Simulation summary

With MS-PBEl, we obtain for Pd$_{4}$Se$_{2}$Te$_{3}$S$_{3}$ (P1) (remark: doubtful: it includes the strain energy of another functional's geometry) an enthalpy of mixing ΔH$_{mix}$ from the P21 end members Pd$_{2}$SeS$_{3}$ and Pd$_{2}$SeTe$_{3}$ of 71.13 meV atom⁻¹.

With PET-OMAD-S (machine-learned potential), we obtain for V$_{3}$Zn$_{3}$Al (P6$_{3}$/m) an arithmetic mean of the Voigt and Reuss shear moduli of 46.90 GPa, an E$_{Hill}$ of 126.1 GPa, an elastic modulus C$_{11}$ of 219.2 GPa, an elastic modulus C$_{12}$ of 133.9 GPa, an elastic modulus C$_{13}$ of 75.40 GPa and an elastic modulus C$_{33}$ of 217.9 GPa.

With HSE06, we obtain for KHO (P2$_{1}$/c) (remark: doubtful: the cells may differ in a second way, such as a distortion that only some of them made, so their differences needn't come from the stated change) a theoretical largest energy gap near the Fermi level of 5.467 eV and a theoretical energy gap between occupied and unoccupied states of 5.467 eV.

With PBEsol, we obtain for the (110) Ti$_{2}$Rh surface (I4/mmm) (film 4.3 angstroms in thickness) a workfunction of 4.22 eV.

With SevenNet-l3i5 (machine-learned potential), we obtain for NaGeP (P6$_{3}$mc) a mean atomic volume of 22.1 Å^3/atom.

Calculations on SrMgHfPt$_{2}$ (I$\bar{4}$m2) with r2SCAN+SOC yield a theoretical band-gap energy of 0.00 eV.

With LDA, we obtain for TiAl$_{2}$ (Pmmn) (remark: doubtful: it includes the strain energy of another functional's geometry) a formation energy from the elements of -0.20 eV atom⁻¹.

Calculations on Y$_{4}$InSnC$_{2}$ (P$\bar{6}$m2) with r2SCAN yield a lattice parameter along the a axis of 3.624 Å and a unit-cell parameter c of 15.99 Å.

When HfSiO4 (hafnon (zircon structure), I41/amd) is measured, the formation enthalpy is -2050.6 kJ/mol (298 K, drop solution calorimetry). With r2SCAN+rVV10, we obtain for hafnium(IV) silicate (I4$_{1}$md) (remark: doubtful: it includes the strain energy of another functional's geometry) a formation energy from the elements of -3.30 eV atom⁻¹.

Calculations on In$_{3}$AlGaSbAs$_{4}$ (Cm) with evGW0@r2SCAN yield a theoretical band-gap energy of 0.73 eV.

Calculations on a (010) film of Ca2Pt2Cd (about 9 Å thick, with Ni for the outermost Pt) with HSE06 (remark: doubtful) yield a workfunction of 3.15 eV.

Calculations on Fe3Pt2Ni (C2/m) with PET-OMat-S (machine-learned potential) yield a formation energy from the elements of -0.13 eV atom⁻¹.

Calculations on a substitutional Ga impurity at the Sn site (site 2 of 3) in Sn$_{3}$Si$_{8}$C$_{3}$ (Cm) (1/9 substitution) with PBEsol (remark: doubtful: the cells may differ in a second way, such as a distortion that only some of them made, so their differences needn't come from the stated change) yield a lattice parameter along the a axis of 5.895 Å, a b of 3.411 Å, a unit-cell parameter c of 24.71 Å, a mean dopant–nearest-neighbour distance of 2.673 Å and an atomic volume change ΔΩ/Ω$_{0}$ of -1.208 %.

With HSE03, we obtain for the (010) AuAlS$_{2}$ surface (P2/c) (film 10.6 angstroms in thickness) (remark: doubtful: it includes the strain energy of another functional's geometry) a surface energy γ of 0.13 J/m².

Calculations on the (001) Pt$_{4}$Ag surface (C2/m) (film 17.9 angstroms in thickness) with TASK yield a workfunction of 5.53 eV.

Calculations on a (100) film of K$_{2}$CdGeSe$_{4}$ (thickness ≈ 8 Å, indices referred to the ordered cell) with HSE06 yield a theoretical min. direct gap of 2.543 eV.